DFT results

DFT-LDA predicts that wurtzite AlN with Mg on 2.08% of the cation sites and O on 2.08% of the anion sites (stress-free, one quasi-random Al47MgN47O cell, lowest unconstrained path found for polarization reversal in 48 formula units) (remark: not checked against measurements) has a switching barrier of 90.1 meV per formula unit.